Calculated properties

Calculations on InGa2AlAs4 in Pm (-0.75% uniaxial strain along [100]) with DFT (PBEsol) yield an energy relative to the unstrained cell of 0.431 meV/atom and a uniaxial stress, positive in tension of -0.718 GPa. Calculations on Al3 Ga1 N2 P2 in P3m1 (-1.5% (11-20) biaxial strain) with MACE-MPA-0 (machine-learned potential) yield an energy relative to the unstrained cell of 4.036 meV/atom and a mean in-plane stress, positive in tension of -2.776 GPa. Calculations on Co2 Fe1 Ti2 in Immm (uniaxially strained by +1% along [001]) with SevenNet-l3i5 (machine-learned potential) yield an energy relative to the unstrained cell of 0.673 meV/atom and a uniaxial stress, positive in tension of 1.586 GPa. With DFT (PBEsol), we obtain for Co1 F6 Rb2 in Fm-3m (-3.6% strain along the [001] axis, no transverse cell relaxation) (remark: doubtful) an energy relative to the unstrained cell of 1.984 meV/atom and a uniaxial stress, positive in tension of -1.153 GPa. Calculations on zinc-blende mercury selenide in F-43m (shear strain of +1.5% between the [001] and [110] directions) with DFT (r2SCAN) yield an energy relative to the unstrained cell of 0.414 meV/atom and a shear stress of 0.307 GPa. Calculations on Cd1 O5 Zn4 in Immm (uniaxially strained by +1.5% along [010]) with SevenNet-l3i5 (machine-learned potential) yield an energy relative to the unstrained cell of 0.816 meV/atom and a uniaxial stress, positive in tension of 1.566 GPa. With DFT (r2SCAN), we obtain for Ca1 Se4 Sr3 in Pm-3m (shear strain of +1.12% between the [110] and [001] directions) an energy relative to the unstrained cell of 0.262 meV/atom and a shear stress of 0.269 GPa. With MACE-MPA-0 (machine-learned potential), we obtain for Cl8 K1 Na1 Tl2 in I-4 (-3% strain along the [100] axis, no transverse cell relaxation) an energy relative to the unstrained cell of 1.929 meV/atom and a uniaxial stress, positive in tension of -0.688 GPa. With PET-OMAD-S (machine-learned potential), we obtain for α-lead dioxide in Pbcn (uniaxially strained by -0.8% along [001]) an energy relative to the unstrained cell of 0.325 meV/atom and a uniaxial stress, positive in tension of -0.947 GPa. Calculations on InYAl2N4 in P3m1 (-3% biaxial strain in the (0001) plane) with PET-OMat-S (machine-learned potential) yield an energy relative to the unstrained cell of 20.20 meV/atom and a mean in-plane stress, positive in tension of -8.305 GPa. Calculations on SnPt2SSe5 in P3m1 (-2.4% biaxial strain in the (0001) plane) with rev-vdW-DF2 yield an energy relative to the unstrained cell of 11.59 meV/atom and a mean in-plane stress, positive in tension of -3.559 GPa. With MACE-MPA-0 (machine-learned potential), we obtain for Co8 Fe3 Ir3 in Cmmm (uniaxially strained by -1.5% along [010]) an energy relative to the unstrained cell of 1.300 meV/atom and a uniaxial stress, positive in tension of -2.263 GPa. Calculations on Ga2 Mg2 S5 in P-3m1 (+1% (0001) biaxial strain) with PET-OMat-S+D3(BJ) (machine-learned potential) yield an energy relative to the unstrained cell of 1.729 meV/atom and a mean in-plane stress, positive in tension of 1.367 GPa. With DFT (r2SCAN), we obtain for calcium metavanadate in C2/m (+1.2% (001) biaxial strain) an energy relative to the unstrained cell of 0.964 meV/atom and a mean in-plane stress, positive in tension of 1.059 GPa. With r2SCAN+SOC, we obtain for AuIn2 in Fm-3m (+5.4% shear strain between [001] and [110]) (remark: doubtful) an energy relative to the unstrained cell of 4.925 meV/atom. Calculations on tungsten trioxide in P4/nmm (shear strain of +4.5% between the [100] and [001] directions) with vdW-DF3-opt2 yield an energy relative to the unstrained cell of 5.140 meV/atom and a shear stress of 2.602 GPa. With DFT (PBEsol), we obtain for Ba4 Ca1 Te5 in R-3m (biaxially strained by +3% in the (0001) plane, cell otherwise fixed) an energy relative to the unstrained cell of 15.17 meV/atom and a mean in-plane stress, positive in tension of 1.970 GPa. Calculations on NiAs-type aluminum phosphide (-0.75% (11-20) biaxial strain) with PET-OMAD-S (machine-learned potential) yield an energy relative to the unstrained cell of 0.906 meV/atom and a mean in-plane stress, positive in tension of -1.307 GPa. With MACE-MPA-0 (machine-learned potential), we obtain for Co1 Fe14 Ni1 in I4/mmm (-1% (001) biaxial strain) an energy relative to the unstrained cell of 1.860 meV/atom and a mean in-plane stress, positive in tension of -2.490 GPa. With EAM (force field), we obtain for Ni7 W1 in P-6m2 (+3% strain along the [1-100] axis, no transverse cell relaxation) an energy relative to the unstrained cell of 6.642 meV/atom and a uniaxial stress, positive in tension of 5.856 GPa. Calculations on Ge3 Mg4 Se5 Te2 in R3m (-3% (0001) biaxial strain) with MACE-MPA-0 (machine-learned potential) yield an energy relative to the unstrained cell of 13.18 meV/atom and a mean in-plane stress, positive in tension of -3.074 GPa. Calculations on Al6 As1 N2 P3 in P3m1 (+1% (0001) biaxial strain) with DFT (PBEsol) yield an energy relative to the unstrained cell of 1.891 meV/atom and a mean in-plane stress, positive in tension of 1.826 GPa. Calculations on La1 Zn2 in Imma (biaxially strained by +1.5% in the (010) plane, cell otherwise fixed) with PET-MAD-S 1.6 (machine-learned potential) yield an energy relative to the unstrained cell of 3.512 meV/atom and a mean in-plane stress, positive in tension of 1.637 GPa. With PET-MAD-S 1.6 (machine-learned potential), we obtain for GaAlN2 in Cm (-2.4% biaxial strain in the (001) plane, other dimensions held) an energy relative to the unstrained cell of 19.00 meV/atom and a mean in-plane stress, positive in tension of -12.26 GPa.